Simulation summary

A metal with a share of the trapped electrons at an O vacancy (charge 0) in amorphous In-Ga-Zn oxide (In:Ga:Zn = 1:3:2) was studied in HSE06 on r²SCAN geometries (remark: such values missed their lab check; a learned potential made the glass), where its mean abs(C_Q) of ⁶⁷Zn for 4 sites with Zn as that atom equals 24.5 MHz, its ⁶⁷Zn C_Q magnitude (min of 4 Zn sites) equals 13.4 MHz, its ⁶⁷Zn C_Q magnitude (max of 4 Zn sites) equals 37.3 MHz, its 1σ scatter of absolute ⁶⁷Zn C_Q values over 4 sites occupied by Zn equals 10.1 MHz, its average magnitude of C_Q(⁷¹Ga) over 23 such Ga sites equals 19.5 MHz and its absolute ⁷¹Ga C_Q (lowest of 23 sites where that metal is Ga) equals 5.8 MHz.
W on In's site in zinc-blende InP (F-43m) (charge +1, 2 unpaired electrons, no free-carrier scattering, 1e20 defects/cm³) was studied in PBEsol (partly with r²SCAN force constants) + T-matrix and Boltzmann transport (remark: the same calculation in r2SCAN missed its lab check on dopants that give free carriers; the defect's scattering is probably a little low; leaves out scattering by the defect's spin or reorientation), where its lattice thermal conductivity at 300 K with defect scattering from force-constant changes only equals 27.7 W/mK.
Within r²SCAN+rVV10, one Mo atom on free-standing monolayer 1H-MoSe2 with a vacancy of one Mo and all its six Se neighbours (remark: this method missed its lab check; the empty opening is metastable) is found to have a −ΔE_ads at the most stable site, relative to the free atom of 6.86 eV, a transition-state energy relative to the isolated atom, for passage through the sheet of -5.86 eV, an energy at the most stable site relative to bulk Mo of -0.87 eV, an ETS for penetration vs. bulk Mo of 0.13 eV, a ΔE at the most stable site, relative to an adatom on the defect-free sheet of -5.89 eV and an energy of the penetration transition state referenced to the adatom on the pristine sheet of -4.89 eV.
Within a collision-limit estimate on PBE0-D3(BJ), the gas-phase reaction AlH2Me → AlH2 + Me (remark: not checked against measurements) is found to have a log10(k∞,max/s⁻¹) at 200 °C of -18.8, a log10(k∞,max/s⁻¹) at 300 °C of -12.4 and a log10(k∞,max/s⁻¹) at 400 °C of -7.9.
Within optB86b-vdW on r²SCAN geometries, vacancy-mediated migration of copper in TiTaN2 (titanium tantalum nitride) (#141) (ordered alloy, substitutional on the N site, paired with a N vacancy) (remark: the same calculation in r2SCAN missed its lab check) is found to have an extrinsic diffusion activation energy (fixed vacancy concentration) of 2.08 eV.
Within RPBE on r²SCAN+rVV10 geometries, a shorted capacitor of polar (Pca21) Hf0.5Zr0.5O2 (001) between W(110) electrodes (8 cation planes thick, ordered alloy, bcc W strained to fit the film, abrupt single-domain model, polarization counted from cubic fluorite, with 1/2 O removed for each outermost cation at its top interface, polarized away from the top interface) (remark: the same calculation in HSE06 missed its lab check) is found to have an electron barrier height for polarization directed away from the interface of 1.44 eV, an electron barrier height for polarization directed toward the interface of 1.71 eV, a hole barrier height for polarization directed away from the interface of 2.73 eV and a φBp at the interface where P points from the film into the electrode of 2.45 eV.
the antipolar Pbca phase of ZrO2 with Ca substituted on 3.12% of the cation sites and 1.56% of the O sites vacant for charge compensation (epitaxially strained to the (111) plane of the polar phase at +1% biaxial strain, in its own lowest-energy orientation, single Zr31CaO63 SQS) was studied in r²SCAN+rVV10 (remark: not checked against measurements), where its energy relative to the polar o-phase (Pca2_1) film equals -6.0 meV per formula unit.
the gas-phase dissociation Si(OH)3(OEt) → Si(OH)2(OEt) + OH was studied in PBE0-D3(BJ)//ωB97X-D3(BJ) (remark: not checked against measurements), where its bond dissociation energy (BDE) at 0 K equals 5.63 eV.
A titanium dopant on a zirconium site in monoclinic zirconia (#14) (charge +2, spin 1, about C1 symmetry, nucleus: O with 3 Zr at 2.06 to 2.14 Å, 4.99 Å from the atom with the most spin) was studied in HSE06 hybrid DFT (remark: a lower, rearranged state exists), where its smallest-magnitude principal value of the ¹⁷O hyperfine tensor equals 0.38 MHz, its principal component of A(¹⁷O) with the second-largest magnitude equals 0.53 MHz, its principal component of A(¹⁷O) with the largest absolute value equals -9.53 MHz and its core contribution to the ¹⁷O Fermi contact term equals 2.75 MHz.
an isolated pair of neutral Cr and Hf atoms (lowest electronic state found, positive if the Hf end is positive) was studied in scalar-relativistic r²SCAN, where its μ(R = 0.7 Å) equals -2.46 D, its μ(R = 0.8 Å) equals -1.06 D, its μ(R = 0.9 Å) equals -0.72 D, its μ(R = 1 Å) equals -0.62 D, its μ(R = 1.1 Å) equals -0.49 D and its μ(R = 1.2 Å) equals -0.29 D.
Within r²SCAN on r²SCAN+rVV10 geometries, an O atom (in Cl3H2HfO2Y; bonded to Hf and Y) of the adsorbed product of the step Y-O-H* + HfCl4 → Y-O-HfCl3* + HCl (earlier: YCp3 binds at O-H and loses Cp as CpH, then H2O replaces the grafted group's Cp with OH, releasing CpH (twice)) on α-cristobalite SiO2(101) with 4.9 single silanols per nm² (coverage 0.61 per nm²) (remark: one OH had gained or lost an atom beforehand, which the equation doesn't show; the product may have lower forms) is found to have a Bader charge on O in the ground state of -1.20 e, an atoms-in-molecules (AIM) charge on O with the core vacancy present and its charge counted of -0.71 e and a change in adsorbate Bader electron population from the ground state to the core-hole state (overestimates electron transfer) of 0.13.
the NbF⁻ + O dissociation channel of isolated NbOF⁻ was studied in ωB97M-V//ωB97X-D3(BJ) (remark: not checked against measurements; a ground state's spin is unsure), where its 0 K dissociation energy equals 7.83 eV.
The reaction Mo(C6H6)2 → C12H11Mo* + H* (by C-H scission) at a full inhibitor layer of (dimethylamino)trimethylsilane (bound by SiMe3(NMe2) → SiC5H14N* + ½ H2; 2.0 per nm²), less one molecule per cell, on clean W(110) surface (1.48 nm² slab cell, gas phase at 10 Pa) was studied in transition-state theory on r²SCAN+rVV10 (remark: not checked against measurements; a structure isn't fully relaxed; with estimated vibrations), where its base-10 logarithm of the reactive sticking coefficient, 250 °C equals 0.0.
Within r2SCAN meta-GGA, diffusive transport of copper along the Σ3[1-10](112) symmetric tilt GB in aluminum (fcc) (remark: this method missed its lab check) is found to have a ΔE_seg (reference: most stable solute site in bulk Al, negative = segregation favored) of -0.23 eV.
Within DD-r²SCAN + one-dimensional multiphonon theory with HSE06 coupling, a technetium dopant on a gallium site in IGZO (#10) (ordered cations, spin moment of 2 μB in the +2 charge state and 3 μB in the +1 charge state) (remark: from an extrapolated curve; other routes probably dominate; such values missed their lab check badly, and real capture can be far faster) is found to have an electron capture cross-section σn at 300 K via direct multiphonon emission, defect charge q = +2 before capture of 4.1e-16 cm².
Within r2SCAN meta-GGA, Th at the Ir(111)‖3C-SiC(111) coincidence interface, SiC being Si-terminated (areal solute density 1/0.77 nm⁻², commensurate 4:3 surface cells, θ = 30°, ε(SiC) = 1.9%, 1.9%) (remark: not checked against measurements; an idealized interface, with no sites tried inside the SiC; the conductor would break within itself first) is found to have a free-surface segregation energy of a solute from a substitutional site in bulk Ir to the Ir fracture surface (negative if bound) of -4.37 eV.
Within binary-encounter-Bethe (BEB) theory on Hartree-Fock orbitals with an ωB97M-V threshold, gaseous TaH3 (name: tantalum trihydride) (remark: not checked against measurements; Hartree-Fock's electronic state may differ from DFT's) is found to have a σ_max (total electron-impact ionization) of 7.29 Å² and an energy of the electron-impact ionisation cross-section maximum of 58 eV.
Within transition-state theory on optB88-vdW//r²SCAN+rVV10 (no better than guessing on published processes), the initial uptake of Mo(CO)6 after the inhibitor butyl(dimethylamino)dimethylsilane (100 Pa; a layer with a one-molecule gap in each cell wherever it stays) on adsorbate-free W(110) against non-crystalline Si3N4 with 4.3 NH2 and 4.3 NH per square nanometre (precursor pressure of 10 Pa) (remark: r2SCAN+rVV10 missed its lab check on sticking probabilities; first steps on ideal surfaces, not a film's selectivity; one patch of a glass that a learned potential made; the slab has a lower form; this approach missed its lab check on selectivity; uptake on W(110) is rough) is found to have a lg of the substrate-to-substrate uptake rate ratio, W(110) divided by Si3N4, T = 150 °C of 10.4, a lg of the substrate-to-substrate uptake rate ratio, W(110) divided by Si3N4, T = 250 °C of 9.2 and a lg of the substrate-to-substrate uptake rate ratio, W(110) divided by Si3N4, T = 350 °C of 8.4.
Within PBE0-D3(BJ)//ωB97X-D3(BJ), the gas-phase reaction CH3CH2SH + Si(NH2)(OSiH3)3 → NH3 + Si(OSiH3)3(SCH2CH3) (second reactant: a molecular model of an amino group on oxide; surface modeled: silicon oxynitride) (remark: not checked against measurements) is found to have an enthalpy of reaction at 298 K of 3.1 kJ/mol.
Within scalar-relativistic ωB97M-V, a pair of neutral Ge and Sr atoms in vacuum (lowest potential curve found, separated-atom asymptote set to zero) (remark: not checked against measurements) is found to have an interatomic potential at 0.3 Å of 7845.2 eV, an interatomic potential at 0.35 Å of 5280.5 eV, an interatomic potential at 0.4 Å of 3684.0 eV, an interatomic potential at 0.45 Å of 2624.4 eV, an interatomic potential at 0.5 Å of 1930.7 eV and an interatomic potential at 0.6 Å of 1082.5 eV.
Within r2SCAN meta-GGA, a Ga atom (with a share of the trapped electrons; neighbours O at 1.89, 1.90, 1.95 and 2.10 Å; nearest metal Ga at 2.38 Å; 1.45 Å from the defect) at an O vacancy holding one H (charge -1; as H on metal; the missing O was bonded to 2 Ga and 2 Zn; nearest metals Ga at 1.4 Å, Ga at 1.7 Å, Ga at 2.1 Å, Ga at 3.0 Å and Ga at 3.6 Å) in amorphous gallium-zinc oxide (5:1 Ga:Zn) (remark: such values missed their lab check; a learned potential made the glass; metals trap two of the electrons, and in HSE06 such forms are almost never as stable as charge +1; the sign means little, as η is near 1) is found to have a C_Q(⁷¹Ga) of -12.6 MHz and an asymmetry parameter η of the electric field gradient tensor of 0.93.
Within r²SCAN ΔSCF on r²SCAN+rVV10 geometries, a C atom (bonded to H, 2 C and La; C-C 1.41 Å, C-La 2.83 Å; one of 6 alike) of gaseous tris(isopropylcyclopentadienyl)lanthanum (La(iPrCp)3) (gas phase, single molecule) (remark: its lab check passed, but lacked some of these elements) is found to have an EB(C 1s) (E_vac = 0, calibrated to one experimental line) of 289.29 eV, a C 1s CLS relative to C coordinated to 4 H in an isolated CH4 molecule of -1.55 eV, a C 1s CLS in the initial-state approximation, relative to C bonded to 4 H in an isolated CH4 molecule of 0.31 eV and a C 1s final-state shift (screening part only) vs. C bonded to 4 H in CH4(g) of -1.86 eV.
The reaction Hf(C2H5)3* + F* + Zn(C2H5)2(g) → Hf(C2H5)4* + ZnF(C2H5)(g) at a top Hf atom (originally bonded to 5 F and 1 O) on F-covered amorphous HfO2 (6.7 F atoms/nm²) (surface area of 1.19 nm² per cell) was studied in rev-vdW-DF2//r²SCAN+rVV10 (remark: not checked against measurements; a state may be metastable; one patch of a glass that a learned potential made; the surface is metastable, as it has a lower form), where its ligand uptake energy (negative = exothermic) equals 2.03 eV.
the gas-phase dissociative electron attachment e⁻ + SnMeBr2 → SnBr2 + CH3⁻ was studied in ωB97M-V//ωB97X-D3(BJ) (remark: not checked against measurements), where its thermochemical threshold at 0 K equals 0.98 eV.
Random substitution of aluminum by titanium in titanium trialuminide (#139) (D0₂₂ structure, 6.2 defects per 100 lattice sites, i.e. 8% of the Al sublattice) was studied in LDA on PBEsol geometries, where its Fermi-level DOS per atom equals 0.59 states/(eV atom).
Within r²SCAN+rVV10//rev-vdW-DF2, the reaction Mo(PhEt)2* → Mo(cyclo[C(CHCH3)CHCHCHCHCH])(PhEt)* + H* on Mo(110) precovered with 9.1 NH per nm² (1.75 nm² cell, PhEt: ethylbenzene) (remark: the same calculation in rev-vdW-DF2 missed its lab check on clean surfaces' barriers; the layer rearranges into a higher form than its reference, and a lower one may exist; any barrier to entering the layer is left out) is found to have an ETS − E(gas-phase reactant) of -0.73 eV.
Within RPBE on rescaled r²SCAN geometries, a freestanding [100]-oriented nanowire, 0.46 nm in diameter, of molybdenum disilicide (#139) (Mo2Si2 per period, 4 atoms in total) (remark: functionals differ widely on its moments) is found to have a Fermi-level DOS per atom of 0.686 states/(eV atom).
an O vacancy near the interface of orthorhombic Hf0.5Zr0.5O2(100) on amorphous SiO2 (2.1 Å into the amorphous SiO2 from interface 2, at a site bonded to 2 Si, Fermi level at the VBM of orthorhombic Hf0.5Zr0.5O2, against O2 molecules) was studied in HISS (remark: one site in one model; not converged with the cell's size; not checked against measurements), where its defect formation energy in charge state +2 equals 1.56 eV.
Within HSE06 hybrid DFT, lithium in an interstitial position in rutile titanium dioxide (remark: a lower state may be missing; this method missed its lab check on levels) is found to have a zero-phonon line for hole capture in charge state 0 of 3.22 eV, a structural relaxation energy after a defect of charge 0 captures a hole of 0.91 eV, a mean phonon energy ħω for hole capture at q = 0 of 81 meV, a lower-bound estimate of the Huang–Rhys parameter S for hole trapping in charge state 0 of 11.2, a classical hole capture barrier (q = 0) of 1.48 eV and a free-to-bound emission peak (radiative hole capture, initial q = 0) of 2.32 eV.
Within transition-state theory on rev-vdW-DF2//r²SCAN+rVV10, the reaction O-[C4H12NSi]* + Mo(NMe2)4 → O-Mo(NMe2)3* + [C4H12NSi]NMe2 (Mo(NMe2)4 = tetrakis(dimethylamido)molybdenum) at a full inhibitor layer of bis(dimethylamino)dimethylsilane (bound by SiMe2(NMe2)2 + H* → SiC4H12N* + C2H7N; 1.8 per nm²) on amorphous Al2O3 surface with an OH density of 7.2 nm⁻² (1.11 nm² slab cell, gas phase at 10 Pa) (remark: not checked against measurements; an unconfirmed saddle; its electronic state is in doubt; one patch of a glass that a learned potential made; the slab has a lower form; with estimated vibrations) is found to have a log10 of the net rate per site in s⁻¹ at 150 °C, ignoring competing reactions of -32.2, a log10 of the net rate per site in s⁻¹ at 250 °C, ignoring competing reactions of -27.1 and a log10 of the net rate per site in s⁻¹ at 350 °C, ignoring competing reactions of -23.6.
D019 Al3Y (P63/mmc) (r2SCAN structure) was studied in LAK + Boltzmann transport with a constant relaxation time (remark: the same calculation in r2SCAN missed its lab check on Hall coefficients for a constant mean free path; so anisotropic that a polycrystal's value can lie far from the mean), where its weak-field ordinary Hall coefficient at 295 K with the magnetic field along the a axis equals 4.15 ×10⁻¹⁰ m³/C, its weak-field ordinary Hall constant at 295 K for a c-axis field (positive if hole-like) equals 2.66 ×10⁻¹⁰ m³/C and its ordinary ⟨RH⟩ (295 K, B → 0, orientation average) equals 3.65 ×10⁻¹⁰ m³/C.
The band of the scissor of GeH2 bonded to Ge and Si (mixed with the scissor of GeH2 bonded to Ge; one mode per cell) at the reacting site after the step Ge2H6(g) → Ge2H5* + H* (at neighbouring atoms of two dimers in one row (bare Si and bare Si)) on clean Si(001)-(2×1) surface (in-plane cell area of 2.4 nm²) was studied in DFT (PBEsol) (remark: not checked against measurements; the product may have lower forms), where its IR intensity per cell with the field normal to the surface equals 31 km/mol.